Computed values

When Co3 Fe2 Pt3 (space group Pmmm) is calculated with PBE, the calculated bandgap is 0.00 eV.
When F1 H2 In1 (space group P4/mmm) (-0.75% uniaxial strain along [001]) is calculated with LDA, the calculated bandgap is 0.00 eV.